Formula  Symmetry  System  Theory  Result
gupeiite (Fe3Si)  -  (110) facet, slab thickness = 5.9 Å  BLYP  electronic DOS in a window of about ±0.2 eV centered on the Fermi energy 0.901 states/eV per atom; spin polarization near the Fermi level -40.04 %; maximum spin magnetic moment on a single atom 2.572 Bohr magnetons
In3AsSb2  P-3m1  -  DFT-PBEsol  electronic DOS in a window of about ±0.2 eV centered on the Fermi energy 0.547 states/eV per atom